Calculations on Ti₂CoIr₂CuGa₂ (P4̄m2, No. 115) with PBEsol yield a transverse speed of sound in a polycrystal of 2.276 km/s and an elastic Debye temperature of 320.8 K. With PBEsol, we obtain for Ba₂ZnCuP₂ (P6̄m2, No. 187) a transverse speed of sound in a polycrystal of 2.672 km/s and an elastic Debye temperature of 309.7 K. Calculations on Sr₂Al₂Si₂P₃N₃ (P1, No. 1) with PBEsol yield a transverse speed of sound in a polycrystal of 3.827 km/s and an elastic Debye temperature of 497.0 K. Calculations on Pd₃Ni₃Cu₂AuIn₃ (P1̄, No. 2) with SevenNet-0 (machine-learned potential) (remark: doubtful: it relaxed to a cell whose proportions differ from the given one's by over 8%) yield a transverse speed of sound in a polycrystal of 1.583 km/s and an elastic Debye temperature of 216.2 K. With r²SCAN, we obtain for In₂Al₂PSb₃ (P4̄m2, No. 115) a transverse speed of sound in a polycrystal of 2.519 km/s and an elastic Debye temperature of 269.0 K. With PBEsol, we obtain for CaLaNiCu (Amm2, No. 38) a transverse speed of sound in a polycrystal of 1.877 km/s and an elastic Debye temperature of 222.8 K. With SevenNet-l3i5 (machine-learned potential), we obtain for Ca₂In₂I₃Cl₃ (Cm, No. 8) a transverse speed of sound in a polycrystal of 1.364 km/s and an elastic Debye temperature of 136.2 K. With PBEsol, we obtain for InAlB₂N₄ (Pm, No. 6) a transverse speed of sound in a polycrystal of 4.978 km/s and an elastic Debye temperature of 794.0 K. Calculations on Ba₂MgInZn₂Ga₄ (C222, No. 21) with MACE-MPA-0 (machine-learned potential) yield a transverse speed of sound in a polycrystal of 2.137 km/s and an elastic Debye temperature of 243.1 K. With PET-OMat-S (machine-learned potential), we obtain for PdPt5Cu2 (I4/mmm) a transverse speed of sound in a polycrystal of 1.885 km/s and an elastic Debye temperature of 258.4 K. With PBEsol, we obtain for CuNbVO₆ (P1, No. 1) a transverse speed of sound in a polycrystal of 2.302 km/s and an elastic Debye temperature of 319.5 K. Calculations on Li3Nb2VCo3Al3 (Imm2) with PBEsol yield a transverse speed of sound in a polycrystal of 4.140 km/s and an elastic Debye temperature of 589.7 K. Calculations on Al₅NPAs₃ (Cm, No. 8) with GFN1-xTB (tight binding) yield a transverse speed of sound in a polycrystal of 3.051 km/s and an elastic Debye temperature of 378.9 K. Calculations on CdHg₂ZnTeS₃ (Cm, No. 8) with Stillinger-Weber (force field) yield a transverse speed of sound in a polycrystal of 2.025 km/s and an elastic Debye temperature of 229.1 K. With HSE06, we obtain for Ba3FeBi2O9 (P-3m1) a transverse speed of sound in a polycrystal of 3.127 km/s and an elastic Debye temperature of 421.9 K. Calculations on Ti₄NbCo (P4/mmm, No. 123) with HSE06 yield a transverse speed of sound in a polycrystal of 3.134 km/s and an elastic Debye temperature of 412.5 K.